First-principles data

Mn2FeGe (F-43m) by r2SCAN (remark: doubtful) => longitudinal wave speed cL in a polycrystal 4.772 km s⁻¹, aggregate shear-wave velocity VS 1.959 km s⁻¹, elastic Debye temperature θD 283.5 K
In4GaAs4P (Imm2) by PBEsol => longitudinal wave speed cL in a polycrystal 4.290 km s⁻¹, aggregate shear-wave velocity VS 2.354 km s⁻¹, elastic Debye temperature θD 262.3 K
ScAlGa (Cmcm) by PBEsol => longitudinal wave speed cL in a polycrystal 6.085 km s⁻¹, aggregate shear-wave velocity VS 3.550 km s⁻¹, elastic Debye temperature θD 448.8 K
SnSi5C6 (Pmm2) by r2SCAN => longitudinal wave speed cL in a polycrystal 10.39 km s⁻¹, aggregate shear-wave velocity VS 6.546 km s⁻¹, elastic Debye temperature θD 960.2 K
ScAlO3 (Pm-3m) by SevenNet-l3i5 (machine-learned potential) => longitudinal wave speed cL in a polycrystal 9.463 km s⁻¹, aggregate shear-wave velocity VS 5.216 km s⁻¹, elastic Debye temperature θD 811.2 K; vs observed: ScAlO3 (Pnma): transverse speed of sound 4.86 km/s (polycrystal, bulk density 4.15 g/cm3); ScAlO3 (perovskite, Pnma): longitudinal speed of sound 10.08 km/s (isotropic aggregate)
Mg2HgPb (Fm-3m) by PBEsol => longitudinal wave speed cL in a polycrystal 2.916 km s⁻¹, aggregate shear-wave velocity VS 1.410 km s⁻¹, elastic Debye temperature θD 166.6 K
half-Heusler LiAlSi by AM05 => longitudinal wave speed cL in a polycrystal 8.428 km s⁻¹, aggregate shear-wave velocity VS 5.321 km s⁻¹, elastic Debye temperature θD 673.9 K
Pd3PtGe4 (Pm) by PBEsol => longitudinal wave speed cL in a polycrystal 4.651 km s⁻¹, aggregate shear-wave velocity VS 2.346 km s⁻¹, elastic Debye temperature θD 311.3 K
TaNbMoRh (F-43m) by MACE-MPA-0 (machine-learned potential) => longitudinal wave speed cL in a polycrystal 5.571 km s⁻¹, aggregate shear-wave velocity VS 2.517 km s⁻¹, elastic Debye temperature θD 332.2 K
V6PtAl (Pm-3) by PET-MAD-S 1.6 (machine-learned potential) => longitudinal wave speed cL in a polycrystal 5.884 km s⁻¹, aggregate shear-wave velocity VS 3.057 km s⁻¹, elastic Debye temperature θD 425.6 K
K4BrCl3 (Imm2) by PBEsol => longitudinal wave speed cL in a polycrystal 3.175 km s⁻¹, aggregate shear-wave velocity VS 1.422 km s⁻¹, elastic Debye temperature θD 140.7 K
Cr3Si-type Ta3Pt by EAM (force field) => longitudinal wave speed cL in a polycrystal 3.808 km s⁻¹, aggregate shear-wave velocity VS 1.739 km s⁻¹, elastic Debye temperature θD 222.2 K
Cd4Zn2Se2Te3S (P1) by PBEsol => longitudinal wave speed cL in a polycrystal 3.618 km s⁻¹, aggregate shear-wave velocity VS 1.766 km s⁻¹, elastic Debye temperature θD 194.2 K
VCu3 (Pm-3m) by MACE-MPA-0 (machine-learned potential) => longitudinal wave speed cL in a polycrystal 4.797 km s⁻¹, aggregate shear-wave velocity VS 2.339 km s⁻¹, elastic Debye temperature θD 334.8 K
Pt4NiPd3Si4 (I-42m) by PBEsol => longitudinal wave speed cL in a polycrystal 4.809 km s⁻¹, aggregate shear-wave velocity VS 2.115 km s⁻¹, elastic Debye temperature θD 295.6 K
SrErIr4 (F-43m) by PET-OMat-S (machine-learned potential) => longitudinal wave speed cL in a polycrystal 4.015 km s⁻¹, aggregate shear-wave velocity VS 1.912 km s⁻¹, elastic Debye temperature θD 241.6 K